amorphous SiO2/HfO2 interface modified by an oxide layer of 75 at.% Ti and 25 at.% W on a cation basis by DFT (r2SCAN) (remark: a learned potential made the glass) => threshold shift -0.244 V, added thickness 2.94 Å, energy per cation from its crystalline oxide 0.252 eV
amorphous SiO2/HfO2 interface modified by an oxide layer of 75 at.% Al and 25 at.% W on a cation basis by DFT (r2SCAN) (remark: a learned potential made the glass) => threshold shift 0.065 V, added thickness 2.55 Å, energy per cation from its crystalline oxide 0.353 eV
amorphous SiO2/HfO2 interface modified by an oxide layer of 50 at.% Al and 50 at.% Te on a cation basis by DFT (r2SCAN) (remark: a learned potential made the glass) => threshold shift -0.415 V, added thickness 2.82 Å, energy per cation from its crystalline oxide 0.021 eV
amorphous SiO2/HfO2 with an oxide layer of 75% Ta and 25% Sc by DFT (r2SCAN) (remark: a learned potential made the glass) => threshold shift -0.075 V, added thickness 3.00 Å, energy per cation from its crystalline oxide 0.179 eV
amorphous SiO2/HfO2 interface modified by an oxide layer of 50 at.% B and 50 at.% Be on a cation basis by DFT (r2SCAN) (remark: a learned potential made the glass) => threshold shift -0.010 V, added thickness 1.63 Å, energy per cation from its crystalline oxide 0.317 eV
amorphous SiO2/HfO2 interface modified by an oxide layer of 50 at.% Li and 50 at.% Te on a cation basis by DFT (r2SCAN) (remark: a learned potential made the glass) => threshold shift -0.940 V, added thickness 2.29 Å, energy per cation from its crystalline oxide -0.496 eV
amorphous SiO2/HfO2 with an oxide layer of 50% Al and 50% Pa by DFT (r2SCAN) (remark: a learned potential made the glass) => threshold shift 0.025 V, added thickness 2.63 Å, energy per cation from its crystalline oxide 0.327 eV
amorphous SiO2/HfO2 interface modified by an oxide layer of 50 at.% Mg and 50 at.% Sm on a cation basis by DFT (r2SCAN) (remark: a learned potential made the glass) => threshold shift -0.436 V, added thickness 2.15 Å, energy per cation from its crystalline oxide -0.046 eV